{"compound": "Ba(OH)I (barium hydroxide iodide)", "space_group": "Pnma", "system": "start: r²SCAN", "method": "GW (G0W0@r²SCAN)", "calculated band gap [eV]": 6.44}
{"compound": "BaGe4O9", "space_group": "Pca21", "method": "DFT-HSE06", "calculated band gap [eV]": 5.17}
{"compound": "FeAl", "space_group": "R-3m", "system": "(11-20) surface", "method": "DFT-r2SCAN", "work function [eV]": 4.47}
{"compound": "BiSbO3", "space_group": "P2_1/c", "system": "(1 0 0) facet", "method": "DFT-r2SCAN", "surface energy [J/m2]": 0.15}
{"compound": "Hf3PbB4", "space_group": "P-6m2", "method": "DFT-r2SCAN", "shear modulus [GPa]": 139, "Young's modulus [GPa]": 332}
{"compound": "ScTiAl4", "space_group": "F-43m", "method": "DFT-r2SCAN", "magnetic moment [μB/atom]": 0.15}
{"compound": "AgAlTeS", "space_group": "I2_12_12_1", "method": "r²SCAN+rVV10", "formation energy [eV/atom]": -0.61}
{"compound": "rock-salt indium(II) selenide", "space_group": "Fm-3m", "method": "r²SCAN+rVV10", "magnetic moment [μB/atom]": 0.00}
{"compound": "Ba3Bi4O12", "space_group": "Im-3m", "method": "HSE06 with spin-orbit coupling", "narrowing of HSE06's band gap by spin-orbit coupling [eV]": 0.00}
{"compound": "In4As3P", "space_group": "P-43m", "method": "DFT-HSE06", "calculated band gap [eV]": 0.60}
{"compound": "La3BiS2", "space_group": "P-3m1", "method": "r²SCAN+rVV10", "density [g/cm³]": 6.67, "energy above competing phases [meV/atom]": 58, "cohesive energy [eV/atom]": 5.59, "states at Fermi level [per eV per atom]": 0.43}
{"compound": "NaCuO2 (sodium cuprate(III))", "space_group": "P2_1/c", "method": "r²SCAN+U+rVV10", "shear modulus [GPa]": 47, "Young's modulus [GPa]": 118}
{"compound": "NaCl-type thorium(IV) carbide", "method": "DFT-PBEsol", "mean surface energy of the equilibrium shape [J/m²]": 0.98, "share of the equilibrium shape on its main form of face [%]": 100, "flatness of the equilibrium shape": 1, "elongation of the equilibrium shape": 1, "formation energy of a 5 nm particle [eV per atom]": -0.094}
{"compound": "Pt6Cu2Zn", "space_group": "P-31m", "method": "DFT-r2SCAN", "formation energy [eV/atom]": -0.23}
{"compound": "Cd14SiTe16", "space_group": "I-42m", "system": "(1 1 0) facet", "method": "r²SCAN+rVV10", "surface energy [J/m2]": 0.37}
{"compound": "AgZn2GaSe4", "space_group": "I-42m", "method": "DFT-HSE06", "calculated least direct gap [eV]": 1.84, "calculated band gap with spin-orbit coupling [eV]": 1.73}